DFT results

| Formula | Space group | System | Method | Result |
|---|---|---|---|---|
| In4Ag2RhBa | R-3m | - | r2SCAN | formation energy per atom -0.33 eV per atom |
| Hf5Mo5Ge6 | P321 | neutral Mo vacancy (13-fold site), 32-atom cell, from the pure elements | PET-MAD-S 1.6 (machine-learned potential) | defect formation enthalpy ΔHf 1.33 eV |